Simulation summary

## NiBaS2O8 (R-3, #148)
r2SCAN results
atomic volume: 12.4 Å3/atom

## Lu5Sb3S (P63/mcm)
PBEsol results
enthalpy of formation: -1.19 eV per atom

## Na2SiSe3 (Cmc21), -1% biaxial strain in the (001) plane
PBEsol results
effective mass of electrons: 0.29 m_e

## SnPb3Se2Te2 (P4/mmm, #123), uniaxial [110] strain of -1.5%
PET-OMat-S (machine-learned potential) results
atomic volume: 31.8 Å3/atom